Relaxed structures from a DFT study of a Ga dangling bond (backed by three As) near the interface of Al2O3 on In0.5Ga0.5As(110)

They can include metastable forms and reference structures, such as a clean host or a free molecule. Learned potentials proposed many of the starting structures, and made any amorphous part.

A reaction's end (Al60As54Ga30H5In24O90, charge +1), relaxed in r2SCAN:
263
Lattice="11.849 0 0 0 12.4576 0 0.4713 -0.3127 30.4117" pbc="T T T"
As 1.706 4.112 0.093
As 1.708 8.221 0.129
As 7.383 8.254 0.168
As 1.67 12.427 0.283
As 7.878 4.123 0.503
Ga 3.141 6.164 0.474
Ga 9.121 1.872 0.678
Ga 8.924 6.464 0.681
Ga 8.952 10.028 0.729
Ga 2.809 2.08 0.842
Ga 2.8 10.297 0.78
As 7.747 12.273 0.8
H 8.543 12.277 2.09
In 0.267 4.125 2.327
In 0.327 8.212 2.398
In 6.15 4.146 2.543
As 10.484 6.197 2.546
In 6.094 8.22 2.465
In 0.216 12.34 2.485
As 10.545 2.018 2.633
As 4.48 2.111 2.616
As 4.486 6.158 2.55
As 10.486 10.227 2.618
As 4.436 10.257 2.594
In 5.873 12.397 2.712
As 1.72 4.114 4.553
As 7.707 4.1 4.637
Ga 3.146 6.151 4.632
Ga 9.074 6.184 4.634
As 1.769 8.216 4.592
As 7.669 8.235 4.574
Ga 9.035 10.304 4.649
As 1.761 12.388 4.615
Ga 3.086 2.048 4.692
Ga 9.044 2.012 4.655
Ga 3.101 10.301 4.685
As 7.645 12.395 4.665
In 0.151 -0.056 6.691
As 4.468 2.027 6.744
As 10.398 2.012 6.718
In 0.14 4.095 6.661
In 6.088 4.092 6.722
As 4.481 6.157 6.7
As 10.397 6.17 6.714
In 0.141 8.243 6.659
In 6.084 8.229 6.682
As 4.493 10.315 6.71
As 10.398 10.327 6.698
In 6.072 -0.049 6.773
As 1.725 8.252 8.746
As 1.735 -0.056 8.774
As 7.67 -0.049 8.833
Ga 3.084 2.032 8.816
Ga 9.036 2.022 8.806
As 1.714 4.099 8.764
As 7.671 4.091 8.808
Ga 3.085 6.172 8.752
Ga 9.033 6.17 8.801
As 7.677 8.245 8.763
Ga 3.099 10.322 8.757
Ga 9.029 10.331 8.768
As 4.466 6.165 10.794
In 6.065 8.233 10.837
In 11.985 8.258 10.845
As 4.491 10.322 10.784
As 10.371 10.331 10.83
In 11.985 -0.051 10.86
In 6.046 -0.033 10.905
As 4.443 2.027 10.895
As 10.379 2.026 10.886
In 6.058 4.09 10.888
In 11.99 4.088 10.879
As 10.392 6.169 10.88
Ga 8.917 10.356 12.837
As 1.765 -0.086 12.92
As 1.771 4.094 12.944
Ga 3.115 6.175 12.851
Ga 9.001 6.173 12.948
As 7.62 8.232 12.942
As 1.763 8.259 12.896
Ga 3.163 10.323 12.85
As 7.593 -0.009 13.009
Ga 3.115 2.006 13.006
Ga 8.985 2.035 12.957
As 7.61 4.113 13.006
As 10.266 10.296 14.845
In 11.852 -0.108 14.855
In 11.947 8.332 14.931
As 4.569 10.396 14.87
As 10.459 2.056 14.957
In 12.049 4.107 15.035
As 4.375 6.168 14.965
As 10.437 6.176 14.986
In 5.998 8.221 15.025
In 5.992 4.087 15.111
As 4.445 1.997 15.152
In 6.229 -0.005 15.304
Ga 2.61 6.467 16.673
Ga 3.019 10.324 16.738
As 1.59 -0.089 16.928
Ga 8.921 10.281 16.91
Ga 2.787 2.027 17.012
As 7.908 3.858 16.972
Ga 9.015 6.045 16.991
As 1.379 8.493 17.145
As 7.57 8.079 17.152
Ga 9.551 1.812 17.257
As 1.5 4.264 17.331
As 7.808 -0.005 17.437
H 3.982 10.452 17.99
H 7.168 3.975 18.291
O 3.589 6.634 18.31
O 10.326 9.983 18.278
O 10.786 2.801 18.441
O 9.971 5.544 18.845
O 3.382 1.437 18.905
O 10.431 0.466 19.066
O 4.971 4.044 19.137
Al 11.315 4.412 19.067
Al 10.974 11.337 19.196
Al 2.083 0.136 19.29
Al 3.774 5.265 19.374
Al 3.851 7.832 19.568
Al 7.032 8.438 19.593
O 5.151 9.011 19.575
Al 9.727 9.097 19.71
O 8.037 9.868 19.674
O 0.777 11.171 19.742
O 8.754 7.654 19.866
Al 11.127 1.811 19.959
Al 4.006 2.667 19.995
O 6.251 11.549 20.071
Al 8.991 6.019 20.237
O 1.072 1.357 20.273
O 2.778 4.075 20.251
Al 4.839 10.595 20.324
O 3.187 11.271 20.261
O 5.909 2.284 20.441
Al 6.236 3.999 20.388
O 0.712 5.694 20.436
O 2.289 8.355 20.352
O 7.336 5.378 20.52
O 4.501 6.475 20.514
Al 1.875 10.098 20.538
O 10.896 3.603 20.731
O 11.271 8.531 20.666
Al 6.29 0.655 20.764
O 10.054 10.732 20.761
Al 8.095 11.194 20.753
Al 0.775 7.39 20.882
O 8.018 0.52 21.125
O 6.692 7.937 21.375
Al 1.666 4.612 21.509
Al 5.928 6.315 21.577
O 10.627 1.214 21.707
O 3.518 2.117 21.677
Al 1.824 1.777 21.796
O 5.469 4.488 21.935
O 9.8 5.929 21.876
Al 11.163 9.945 21.966
O 5.219 0.387 22.089
O 4.965 10.16 22.109
Al 8.965 1.423 22.247
Al 10.183 4.194 22.244
O 1.176 9.949 22.159
O 7.746 10.472 22.387
O 1.122 3.2 22.533
Al 6.45 9.236 22.535
O 8.694 3.162 22.647
O 0.549 7.083 22.711
O 2.622 5.432 22.755
O 1.377 0.495 22.969
Al 4.792 1.947 22.987
Al 10.603 7.15 22.992
Al 11.425 0.424 23.065
O 5.198 6.598 23.15
O 10.4 8.876 23.177
Al 4.746 11.579 23.242
Al 4.345 5.015 23.343
O 11.01 11.237 23.296
O 8.908 0.44 23.726
O 11.104 4.379 23.732
Al 1.955 9.647 23.716
O 6.422 1.951 23.893
Al 1.918 6.63 23.884
O 2.885 8.157 23.861
Al 7.944 11.37 23.933
O 4.24 3.391 24.03
Al 7.52 3.31 24.149
O 3.197 10.878 24.137
O 4.062 0.73 24.182
O 6.143 8.724 24.186
O 6.245 11.673 24.202
Al 0.446 2.987 24.305
O 11.145 1.565 24.379
Al 4.542 7.641 24.397
Al 2.311 0.545 24.487
O 10.111 6.711 24.629
Al 10.699 10.031 24.59
O 6.729 4.685 24.806
O 3.705 5.991 24.933
O 0.682 9.665 24.908
O 2.03 2.217 24.978
O 8.839 10.258 24.956
Al 9.468 1.297 25.236
Al 5.997 0.659 25.277
Al 11.223 5.326 25.266
O 8.766 2.949 25.381
O 0.918 6.385 25.39
Al 3.676 2.734 25.553
O 12.093 3.842 25.866
Al 6.552 8.525 25.904
O 2.033 -0.218 26.046
O 7.706 0.485 25.982
Al 3.315 11.026 25.972
O 7.498 6.985 26.123
O 4.83 8.145 26.144
Al 9.27 7.033 26.164
O 5.027 1.814 26.344
O 4.922 11.456 26.32
Al 6.862 5.308 26.393
O 10.761 10.324 26.36
Al 3.7 5.603 26.624
O 3.015 3.967 26.739
O 10.174 5.632 26.766
O 2.514 9.702 26.819
Al 0.641 9.954 26.759
Al 8.98 10.106 26.782
O 10.071 1.437 26.879
O 7.13 9.823 26.937
Al 1.16 6.827 27.143
Al 8.968 3.047 27.185
Al 1.324 3.654 27.265
O 5.325 5.532 27.294
O 9.438 8.373 27.282
O 2.887 6.956 27.427
Al 3.723 8.575 27.523
O 7.683 4.297 27.58
O 12.133 8.282 27.573
Al 7.917 0.326 27.741
Al 5.748 10.736 27.708
Al 1.753 0.31 27.836
O 0.936 1.966 27.819
O 0.742 5.271 27.941
O 0.492 11.447 27.959
O 9.078 11.463 27.982
Al 4.965 1.227 28.087
O 3.392 0.584 28.221
Al 11.079 1.852 28.243
O 6.273 -0.118 28.31
O 8.064 1.963 28.316
O 10.395 3.506 28.326
H 5.281 5.597 28.296
Al 10.857 5.204 28.357
O 4.738 9.571 28.494
Al 10.654 8.254 28.623
Al 10.726 11.474 28.796
O 5.436 2.589 29.038
Al 7.01 3.238 28.991
O 10.524 6.606 29.346
O 10.714 0.7 29.503
O 10.592 9.807 29.488
H 4.734 5.818 29.685

A reaction's end (Al60As54Ga30H5In24O90, charge +1), relaxed in r2SCAN:
263
Lattice="11.849 0 0 0 12.4576 0 0.4713 -0.3127 30.4117" pbc="T T T"
As 1.672 4.104 0.18
As 1.65 8.23 0.208
As 7.382 8.269 0.172
As 1.652 12.419 0.312
As 7.845 4.129 0.43
Ga 9.099 1.886 0.63
Ga 8.91 6.451 0.65
Ga 8.959 10.038 0.713
As 7.744 12.276 0.801
Ga 2.81 2.056 0.898
Ga 2.785 10.311 0.856
Ga 2.78 6.17 0.951
H 8.553 12.294 2.083
In 0.205 4.107 2.418
In 6.17 4.111 2.504
In 0.252 8.219 2.493
In 6.113 8.251 2.471
In 0.212 12.348 2.518
As 10.5 2 2.626
As 10.437 6.189 2.56
As 4.432 10.258 2.64
As 10.458 10.253 2.634
As 4.483 2.102 2.655
As 4.52 6.16 2.65
In 5.882 12.391 2.718
As 1.71 4.111 4.602
As 7.684 4.097 4.637
As 1.756 8.215 4.641
As 7.655 8.233 4.6
As 1.748 12.392 4.649
Ga 3.081 2.045 4.728
Ga 9.026 2.011 4.667
Ga 3.13 6.149 4.72
Ga 9.051 6.177 4.652
Ga 3.087 10.304 4.726
Ga 9.019 10.305 4.673
As 7.632 12.392 4.685
In 0.135 -0.057 6.721
As 10.38 2.009 6.731
In 0.123 4.09 6.704
In 6.082 4.083 6.738
As 10.379 6.164 6.729
In 0.123 8.237 6.703
In 6.075 8.233 6.71
As 4.482 10.313 6.74
As 10.386 10.323 6.716
In 6.062 -0.052 6.795
As 4.46 2.023 6.773
As 4.482 6.154 6.757
As 1.724 -0.059 8.796
Ga 3.074 2.028 8.844
Ga 9.026 2.017 8.826
As 1.705 4.094 8.794
As 7.663 4.086 8.823
Ga 3.072 6.166 8.796
Ga 9.023 6.165 8.821
As 1.715 8.246 8.776
As 7.67 8.241 8.784
Ga 3.085 10.319 8.784
Ga 9.021 10.326 8.789
As 7.661 -0.054 8.851
As 4.462 6.157 10.822
As 4.484 10.316 10.8
As 10.365 10.326 10.844
In 11.976 -0.055 10.883
In 6.037 -0.039 10.925
As 4.438 2.021 10.912
As 10.369 2.019 10.903
In 6.054 4.082 10.908
In 11.979 4.082 10.906
As 10.383 6.162 10.895
In 6.056 8.227 10.859
In 11.974 8.251 10.874
Ga 8.91 10.35 12.85
As 1.762 -0.092 12.932
Ga 3.11 6.166 12.877
As 1.759 8.251 12.914
Ga 3.157 10.316 12.866
As 7.588 -0.017 13.021
Ga 3.111 2 13.023
Ga 8.977 2.027 12.979
As 1.765 4.087 12.959
As 7.605 4.105 13.021
Ga 8.994 6.165 12.964
As 7.616 8.225 12.954
In 11.847 -0.117 14.865
In 11.937 8.323 14.943
As 10.261 10.288 14.852
As 4.569 10.387 14.875
As 10.452 2.043 14.975
In 12.037 4.097 15.045
As 4.376 6.161 14.981
As 10.43 6.167 14.994
In 5.996 8.213 15.039
In 5.997 4.083 15.137
As 4.449 1.996 15.155
In 6.223 -0.01 15.314
Ga 2.606 6.465 16.683
Ga 3.013 10.319 16.737
As 1.601 -0.085 16.917
Ga 8.911 10.269 16.914
Ga 2.792 2.035 17.011
As 7.918 3.835 16.985
Ga 9.011 6.028 17.003
As 1.373 8.493 17.149
As 7.568 8.067 17.158
Ga 9.584 1.769 17.297
As 1.499 4.266 17.322
As 7.803 -0.018 17.437
H 3.977 10.447 17.987
H 7.171 3.976 18.298
O 3.582 6.642 18.318
O 10.323 9.985 18.272
O 10.805 2.816 18.439
O 9.97 5.543 18.842
O 3.394 1.444 18.889
O 10.456 0.483 19.02
O 4.972 4.06 19.122
Al 11.332 4.431 19.072
Al 10.975 11.342 19.186
Al 2.096 0.138 19.277
Al 3.78 5.278 19.385
Al 3.854 7.842 19.573
Al 7.031 8.439 19.598
O 5.154 9.02 19.569
Al 9.73 9.099 19.708
O 8.039 9.868 19.673
O 0.78 11.178 19.722
Al 11.157 1.819 19.947
O 8.754 7.658 19.86
Al 4.017 2.677 19.978
O 6.256 11.557 20.059
O 2.77 4.077 20.227
Al 8.992 6.025 20.236
O 3.188 11.28 20.249
O 1.095 1.359 20.26
O 2.289 8.364 20.348
Al 4.843 10.607 20.316
O 5.925 2.292 20.401
Al 6.238 4.008 20.373
O 0.704 5.702 20.407
O 7.339 5.383 20.522
O 4.51 6.489 20.517
Al 1.874 10.107 20.528
Al 6.305 0.668 20.744
O 10.934 3.604 20.725
O 11.271 8.536 20.661
Al 8.092 11.196 20.75
O 10.059 10.745 20.75
Al 0.777 7.394 20.886
O 8.036 0.522 21.097
O 6.69 7.94 21.375
Al 1.651 4.611 21.483
Al 5.934 6.313 21.588
O 10.655 1.191 21.677
O 3.542 2.135 21.665
Al 1.851 1.78 21.782
O 5.445 4.486 21.907
O 9.813 5.932 21.86
Al 11.161 9.951 21.962
O 5.245 0.408 22.078
O 1.169 9.966 22.144
O 4.967 10.179 22.096
Al 8.997 1.406 22.221
Al 10.197 4.199 22.226
O 7.749 10.481 22.384
O 1.134 3.195 22.516
Al 6.449 9.248 22.528
O 8.73 3.143 22.603
O 2.613 5.436 22.709
O 0.557 7.083 22.704
Al 11.459 0.418 23.043
O 1.407 0.496 22.951
Al 4.816 1.971 22.982
Al 10.613 7.154 22.985
O 5.194 6.586 23.159
O 10.404 8.882 23.174
Al 4.753 11.6 23.228
Al 4.316 5.021 23.317
O 11.02 11.241 23.294
O 8.919 0.436 23.706
O 11.121 4.387 23.705
Al 1.949 9.661 23.7
O 2.881 8.181 23.815
O 6.441 1.966 23.889
Al 1.949 6.621 23.898
Al 7.943 11.378 23.937
O 4.262 3.412 24.035
Al 7.582 3.305 24.106
O 3.193 10.895 24.122
O 4.083 0.739 24.159
O 6.133 8.733 24.166
O 6.244 11.68 24.198
Al 0.454 2.992 24.279
O 11.17 1.556 24.355
Al 4.522 7.651 24.379
Al 2.338 0.56 24.474
O 10.11 6.712 24.611
Al 10.704 10.036 24.591
O 6.89 4.742 24.678
O 3.594 6.028 24.896
O 0.686 9.678 24.905
O 2.045 2.232 24.966
O 8.851 10.272 24.955
Al 9.5 1.278 25.215
Al 11.218 5.337 25.244
Al 6.005 0.677 25.26
O 8.812 2.921 25.344
O 0.9 6.393 25.384
Al 3.688 2.774 25.564
O 12.068 3.838 25.84
Al 6.545 8.513 25.883
O 2.05 -0.202 26.032
O 7.71 0.472 25.963
Al 3.313 11.016 25.954
O 7.508 7.009 26.074
Al 9.26 7.029 26.144
O 4.811 8.177 26.106
O 5.015 1.803 26.341
Al 6.829 5.311 26.304
O 4.91 11.452 26.322
O 10.765 10.315 26.374
Al 3.771 5.611 26.613
O 2.993 3.985 26.723
O 10.19 5.648 26.754
O 2.511 9.704 26.817
Al 0.648 9.942 26.758
Al 8.97 10.097 26.779
O 10.09 1.413 26.866
O 7.124 9.816 26.923
Al 8.974 3.045 27.144
O 5.353 5.465 27.116
Al 1.178 6.809 27.131
Al 1.315 3.665 27.208
O 9.442 8.366 27.277
O 2.897 6.954 27.438
O 7.715 4.3 27.493
Al 3.733 8.563 27.493
O 12.153 8.27 27.588
Al 7.905 0.329 27.724
Al 5.741 10.723 27.698
Al 1.756 0.33 27.79
O 0.944 1.99 27.822
O 0.744 5.255 27.942
O 0.502 11.465 27.953
O 9.068 11.462 27.979
Al 4.955 1.214 28.085
Al 11.081 1.856 28.227
O 6.269 -0.129 28.305
O 3.376 0.584 28.259
O 8.047 1.976 28.274
O 10.393 3.502 28.31
Al 10.854 5.202 28.335
O 4.729 9.556 28.489
Al 10.656 8.247 28.606
Al 10.723 11.477 28.766
Al 6.965 3.296 28.867
O 5.43 2.572 29.039
H 5.355 5.688 29.321
O 10.518 6.597 29.346
O 10.707 0.706 29.494
O 10.595 9.807 29.479
H 5.544 5.782 30.043

A reaction's end (Al60As54Ga30H5In24O90, charge +1), relaxed in r2SCAN:
263
Lattice="11.849 0 0 0 12.4576 0 0.4713 -0.3127 30.4117" pbc="T T T"
As 1.651 4.025 0.146
As 1.647 8.153 0.164
As 7.346 8.251 0.163
As 1.579 12.32 0.322
As 7.8 4.144 0.469
Ga 3.092 6.107 0.513
Ga 9.058 1.875 0.66
Ga 8.898 6.469 0.664
Ga 8.924 10.02 0.718
Ga 2.743 10.213 0.833
As 7.703 12.261 0.788
Ga 2.651 1.954 0.95
H 8.505 12.278 2.074
In 0.214 4.086 2.378
In 0.28 8.177 2.427
In 6.078 4.125 2.541
As 10.434 6.164 2.549
In 6.063 8.176 2.466
In 0.127 12.298 2.523
As 10.47 1.994 2.634
As 4.427 2.059 2.62
As 4.424 6.136 2.595
As 4.401 10.21 2.618
As 10.424 10.183 2.638
In 5.834 12.352 2.718
As 1.686 4.083 4.583
As 7.654 4.061 4.627
Ga 9.028 6.144 4.638
As 1.722 8.186 4.62
As 7.622 8.192 4.587
As 1.712 12.358 4.627
Ga 3.046 2.012 4.711
Ga 8.989 1.974 4.664
Ga 3.108 6.127 4.674
Ga 3.056 10.268 4.703
Ga 8.983 10.261 4.667
As 7.599 12.354 4.674
As 10.354 1.979 6.723
In 6.049 4.061 6.727
In 11.948 4.06 6.682
As 4.443 6.125 6.734
As 10.354 6.133 6.718
In 6.043 8.198 6.698
In 11.945 8.21 6.682
As 4.452 10.283 6.725
As 10.355 10.294 6.71
In 0.109 12.368 6.708
As 4.431 1.994 6.757
In 6.032 12.374 6.786
As 1.7 -0.086 8.786
As 7.635 -0.079 8.843
Ga 3.048 2.003 8.829
Ga 9.001 1.992 8.815
As 1.679 4.069 8.78
As 7.636 4.061 8.812
Ga 3.049 6.143 8.779
Ga 8.998 6.14 8.808
As 1.688 8.221 8.762
As 7.642 8.216 8.775
Ga 3.061 10.291 8.773
Ga 8.995 10.301 8.782
As 4.438 6.139 10.812
As 4.46 10.295 10.797
As 10.342 10.306 10.84
In 6.015 -0.06 10.917
In 11.954 -0.077 10.874
As 4.415 2.001 10.9
As 10.348 1.999 10.893
In 6.029 4.064 10.896
In 11.958 4.062 10.894
As 10.36 6.143 10.885
In 6.035 8.208 10.852
In 11.953 8.232 10.861
Ga 8.891 10.335 12.848
As 1.744 -0.107 12.928
Ga 3.093 6.155 12.869
As 1.74 8.237 12.905
Ga 3.141 10.301 12.868
As 7.565 -0.033 13.019
Ga 3.092 1.985 13.011
Ga 8.957 2.011 12.965
As 1.749 4.074 12.951
As 7.582 4.089 13.012
Ga 8.971 6.149 12.952
As 7.594 8.211 12.954
As 10.249 10.28 14.85
In 11.836 -0.125 14.864
In 11.916 8.306 14.93
As 4.544 10.374 14.893
As 10.442 2.038 14.957
In 12.028 4.092 15.039
As 4.357 6.155 14.981
As 10.409 6.153 14.983
In 5.984 8.205 15.045
As 4.434 1.982 15.148
In 5.975 4.075 15.125
In 6.211 -0.025 15.318
Ga 2.594 6.464 16.689
Ga 2.97 10.287 16.744
As 1.585 -0.094 16.928
Ga 8.921 10.273 16.923
Ga 2.786 2.024 17.005
As 7.901 3.846 16.977
Ga 9.003 6.035 16.998
As 1.328 8.466 17.149
As 7.565 8.072 17.167
Ga 9.55 1.799 17.262
As 1.492 4.258 17.323
As 7.806 -0.014 17.441
H 3.911 10.37 18.017
H 7.177 3.958 18.305
O 3.58 6.658 18.322
O 10.335 9.986 18.284
O 10.778 2.798 18.43
O 9.97 5.538 18.84
O 3.404 1.451 18.884
Al 11.322 4.409 19.037
O 10.457 0.47 19.059
O 4.978 4.077 19.121
Al 10.996 11.34 19.194
Al 2.11 0.146 19.281
Al 3.785 5.295 19.39
Al 3.871 7.861 19.572
Al 7.049 8.448 19.608
O 5.175 9.037 19.586
Al 9.748 9.106 19.724
O 8.055 9.876 19.686
O 0.801 11.18 19.736
Al 11.169 1.813 19.944
O 8.773 7.665 19.872
Al 4.025 2.689 19.97
O 6.273 11.571 20.068
O 2.787 4.086 20.236
Al 9.01 6.03 20.241
O 1.111 1.364 20.265
Al 4.862 10.623 20.331
O 3.211 11.305 20.265
O 5.937 2.309 20.404
Al 6.246 4.028 20.37
O 0.744 5.732 20.434
O 2.315 8.388 20.358
O 7.353 5.397 20.531
O 4.528 6.505 20.516
Al 1.903 10.126 20.547
Al 6.331 0.687 20.741
O 10.975 3.611 20.71
O 11.292 8.547 20.682
O 10.074 10.746 20.767
Al 8.115 11.208 20.755
Al 0.808 7.415 20.903
O 8.06 0.537 21.095
O 6.707 7.955 21.389
Al 1.671 4.626 21.492
Al 5.948 6.329 21.595
O 10.688 1.211 21.698
O 3.557 2.137 21.66
Al 1.864 1.787 21.789
O 5.456 4.502 21.912
O 9.845 5.939 21.86
Al 11.184 9.963 21.974
O 5.29 0.43 22.093
O 4.981 10.204 22.113
Al 9.025 1.418 22.217
Al 10.249 4.21 22.216
O 1.197 9.984 22.163
O 7.752 10.502 22.395
O 1.156 3.203 22.528
Al 6.457 9.262 22.537
O 8.771 3.16 22.584
O 2.63 5.449 22.729
O 0.583 7.11 22.726
O 1.433 0.506 22.971
Al 4.834 2.001 22.964
Al 10.637 7.169 22.989
Al 11.485 0.431 23.063
O 5.207 6.609 23.167
O 10.425 8.896 23.189
Al 4.779 11.627 23.242
Al 4.332 5.043 23.325
O 11.038 11.256 23.305
O 8.93 0.453 23.706
O 11.149 4.394 23.714
Al 1.976 9.68 23.718
O 2.904 8.198 23.843
O 6.479 2.014 23.863
Al 1.968 6.638 23.915
Al 7.96 11.39 23.943
O 4.286 3.432 24.037
Al 7.633 3.35 24.068
O 4.114 0.767 24.159
O 6.135 8.762 24.181
O 3.222 10.918 24.153
O 6.257 11.701 24.24
Al 0.478 3.003 24.297
O 11.191 1.56 24.386
Al 4.54 7.662 24.404
Al 2.372 0.566 24.493
O 6.947 4.788 24.634
O 10.135 6.721 24.615
Al 10.725 10.051 24.601
O 3.626 6.036 24.919
O 0.714 9.709 24.922
O 2.071 2.241 24.971
O 8.866 10.29 24.965
Al 6.076 0.763 25.204
Al 9.512 1.296 25.217
O 8.841 2.949 25.324
Al 11.25 5.352 25.253
O 0.927 6.407 25.401
Al 3.698 2.802 25.559
O 12.098 3.852 25.857
Al 6.566 8.541 25.892
O 7.738 0.515 25.954
Al 3.329 11.015 25.984
O 2.099 -0.175 26.071
O 7.531 7.042 26.062
Al 9.289 7.046 26.149
O 4.84 8.182 26.139
O 5.063 1.835 26.316
Al 6.862 5.352 26.258
O 10.781 10.321 26.379
O 4.89 11.511 26.432
Al 3.802 5.614 26.641
O 3.014 3.983 26.753
O 10.224 5.668 26.758
O 2.532 9.707 26.848
Al 0.662 9.948 26.777
Al 8.995 10.111 26.789
O 10.042 1.434 26.899
O 7.144 9.843 26.931
Al 9.001 3.086 27.119
O 5.392 5.371 27.092
Al 1.202 6.822 27.152
Al 1.329 3.672 27.25
O 9.454 8.38 27.287
O 2.925 6.959 27.444
O 7.795 4.395 27.46
Al 3.756 8.567 27.54
O 12.16 8.279 27.588
Al 7.963 0.382 27.711
Al 5.783 10.727 27.737
Al 1.762 0.349 27.826
O 0.923 1.983 27.806
Al 4.975 1.112 27.966
O 0.76 5.27 27.96
O 0.506 11.477 27.955
O 9.086 11.487 27.975
Al 11.075 1.87 28.25
O 7.956 2.059 28.219
O 6.317 -0.091 28.323
O 3.368 0.725 28.313
O 10.392 3.519 28.313
Al 10.87 5.219 28.349
O 4.766 9.567 28.521
Al 10.67 8.255 28.621
Al 7.045 3.465 28.833
Al 10.735 11.484 28.793
O 5.427 2.656 28.917
H 4.666 3.167 29.24
O 10.517 6.608 29.354
O 10.686 0.716 29.501
O 10.587 9.815 29.486
H 4.642 5.693 29.768
